detailed balance with unit sticking on r2SCAN+rVV10//rev-vdW-DF2 predicts that AlCp adsorbed on Al-terminated D023-ZrAl3(110) (remark: the same calculation in rev-vdW-DF2 missed its lab check on binding energies) has a log10(k_des/s⁻¹) at 200 °C of -5.6, a log10(k_des/s⁻¹) at 300 °C of -1.9 and a log10(k_des/s⁻¹) at 400 °C of 0.7.